Simulation summary

Q: What does r²SCAN give for Ba2InI3F2 [I4/mmm]?
A: The ΔHf is -2.49 eV per atom.

Task: estimate the r²SCAN result for SrIn2Se4 [Cccm].
Answer: ΔHf -1.21 eV per atom

Task: estimate the r²SCAN result for distrontium germanide [Fm3̄m].
Answer: ΔHf -0.64 eV per atom

Task: estimate the r²SCAN result for Sr₃FeRuO₇ [I4mm].
Answer: ΔHf -2.33 eV per atom

Task: estimate the r2SCAN+U result for Ag₃Ni₂F₇ [Amm2].
Answer: ΔHf -1.74 eV per atom

Task: estimate the r²SCAN result for Al3BC [R3m].
Answer: ΔHf -0.15 eV per atom

Q: What does r²SCAN give for AgHgSI [I2₁2₁2₁]?
A: The ΔHf is -0.26 eV per atom.

Q: What does r2SCAN+U give for CsCoO₂ [C2]?
A: The ΔHf is -1.38 eV per atom.

Task: estimate the r²SCAN result for BaLaAlTiO₆ [F4̄3m].
Answer: ΔHf -3.46 eV per atom

Task: estimate the r²SCAN result for LaIn₂ [P6/mmm].
Answer: ΔHf -0.65 eV per atom

Q: What does r²SCAN give for chromium(III) fluoride [Fd3̄m]?
A: The ΔHf is -3.09 eV per atom.
As measured, CrF3 (R-3c) has a formation enthalpy of -1113.9 kJ/mol (298 K).

Q: What does r²SCAN give for CaB₂S₄ [I4̄]?
A: The ΔHf is -1.00 eV per atom.

Task: estimate the r²SCAN result for Pb₃WO₆ [P2₁/c].
Answer: ΔHf -1.68 eV per atom

Task: estimate the r²SCAN result for Cs3Na2Br5 [Cmmm].
Answer: ΔHf -1.88 eV per atom

Task: estimate the r2SCAN+D4 result for arsenic(III) oxide [P1].
Answer: ΔHf -1.26 eV per atom
In experiments on As4O6 (monoclinic, P21/c), the formation enthalpy is -1309.6 kJ/mol (298 K).

Q: What does r²SCAN give for La₂MoO₆ [P3̄m1]?
A: The ΔHf is -3.05 eV per atom.

Task: estimate the r²SCAN result for Mn₄Fe₄N [I4/mmm].
Answer: ΔHf 0.04 eV per atom

Task: estimate the GGA-PBE result for UPSe [P4/nmm].
Answer: ΔHf -0.99 eV per atom

Q: What does r²SCAN give for UNiSi₃ [Cmmm]?
A: The ΔHf is -0.52 eV per atom.

Task: estimate the r²SCAN result for KSmSn [P4/nmm].
Answer: ΔHf -0.48 eV per atom

Task: estimate the r2SCAN+U result for K₅NiGe₂O₈ [Cc].
Answer: ΔHf -1.77 eV per atom

Q: What does r2SCAN+U give for Li3MnFe4O8 [P1]?
A: The ΔHf is -1.85 eV per atom.

Task: estimate the r²SCAN result for Hf₄CoP [I422].
Answer: ΔHf -0.65 eV per atom

Q: What does HSE give for KAgAu₂Se₂ [C2/m]?
A: The ΔHf is -0.51 eV per atom.